Formula  Case  Method  Remark  Rice-Wang change in the work of separation per solute atom (negative if embrittling) (solute at its most stable site on either fracture surface) [eV]
C at the Σ5 (210)[001] symmetric tilt grain boundary in fcc Ir  one solute atom per 0.83 nm²  RPBE  only its sign in r2SCAN was checked against measurements; the fracture surfaces are metastable  -1.16
Zn-doped (11-23)[1-100] symmetric tilt GB in hcp Ru  Γ = 1/0.83 atoms/nm²  DFT (PBEsol)  only its sign in r2SCAN was checked against measurements  -1.11